{"compound": "CaNb₂Se₆", "space_group": "P4₂/mnm", "method": "DFT-PBE", "E_form [eV per atom]": -0.81}
{"compound": "triclinic NiV₂O₆", "method": "DFT-PBEsol", "E_form [eV per atom]": -2.01}
{"compound": "ScPb₂NbO₆", "space_group": "Pmm2", "method": "SevenNet-0+D3(BJ) (machine-learned potential)", "E_form [eV per atom]": -2.33}
{"compound": "B1 SrO", "method": "SevenNet-0 (machine-learned potential)", "E_form [eV per atom]": -2.76, "lab value": "formation enthalpy -592 kJ/mol (NaCl type, 298 K)"}
{"compound": "ZrSSe", "space_group": "P2/m", "method": "PBE+D3(BJ)", "E_form [eV per atom]": -1.50}
{"compound": "B₅N₂P₃", "space_group": "Imm2", "method": "PET-MAD-S 1.6 (machine-learned potential)", "E_form [eV per atom]": -0.41}
{"compound": "In₂GaP₂Sb", "space_group": "Imm2", "method": "DFT-r2SCAN", "E_form [eV per atom]": -0.33}
{"compound": "Bi₂O₂ICl", "space_group": "Pmn2₁", "method": "PBE+D3(BJ)", "E_form [eV per atom]": -1.17}
{"compound": "PbGe₇", "space_group": "I4̄2m", "method": "DFT-PBEsol", "remark": "doubtful: it includes the strain energy of another functional's geometry", "E_form [eV per atom]": 0.10}
{"compound": "TaHfC₂", "space_group": "P6̄m2", "method": "DFT-PBEsol", "E_form [eV per atom]": -0.24}
{"compound": "TiMoRe₂", "space_group": "Fm3̄m", "method": "revPBE", "E_form [eV per atom]": -0.28}
{"compound": "Na6GeTe", "space_group": "P-6m2", "method": "optB88-vdW", "E_form [eV per atom]": -0.40}